Computed values

Within PBEsol at r2SCAN's lattice, a complex of Sr substituting for Hf and interstitial H in monoclinic hafnium dioxide (C1 geometry, q = -1) is found to have a bond length H-O (at the defect) of 0.989 Å and a distance H···O (to the nearest acceptor that the defect's H faces) of 1.872 Å.

Within DFT-r2SCAN, interstitial H in bixbyite scandium(III) oxide (C1 geometry, q = +1) is found to have a bond length H-O (at the defect) of 0.998 Å, a distance H···O (to the nearest acceptor that the defect's H faces) of 1.691 Å and a net spin moment of 0 μB.

A complex of interstitial H and interstitial H in hexagonal lanthanum(III) oxide (charge +2, at a 4-fold site of O, C1 but nearly Cs symmetry) was studied in HSE06 at r2SCAN's lattice, where its bond length H-O (the 2nd shortest at the defect) equals 0.984 Å, its distance H···O (to the nearest acceptor that one of the defect's two H faces) equals 1.685 Å, its bond length H-O (the shortest at the defect) equals 0.983 Å and its distance H···O (to the nearest acceptor that the other of the defect's two H faces) equals 1.699 Å.

Within HSE06 at r2SCAN's lattice, a complex of a vacancy on the Zn sublattice and interstitial H in wurtzite zinc(II) oxide (Cs-symmetric defect, net charge -1) (remark: further local modes may be missing) is found to have a bond length H-O (at the defect) of 0.977 Å and a distance H···O (to the nearest acceptor that the defect's H faces) of 2.555 Å.